DFT results

Compound  Space group  Case  Method  Result  experiment
MoO3 (molybdenum trioxide)  Cc  -  r2SCAN  electronic permittivity by r2SCAN 4.36  MoO3 (Pnma): electronic permittivity 5.7
K6Na3Al3H4F14  Immm  -  r2SCAN  density 2.75 g/cm³; cohesive energy 4.13 eV/atom  -
Mo2Ru2N  P63/mmc  -  r2SCAN  bulk modulus 321 GPa  -
Zr2NiP2  P63/mmc  (10-14) surface, no spin  r2SCAN  surface energy 1.75 J/m²  -